According to DFT (r2SCAN), a magnesium interstitial defect (Mg(i)) in cubic BAs (space group F-43m) (q = +2) has a Mg–B distance to the 4 nearest B neighbors of 2.18 Å, a longitudinal force constant ΦL(Mg–B) for the 4 B atoms nearest to Mg of 6.5 eV/Å², a Mg–As distance to the 6 nearest As neighbors of 2.52 Å and a longitudinal force constant ΦL(Mg–As) for the 6 As atoms nearest to Mg of 5.5 eV/Å².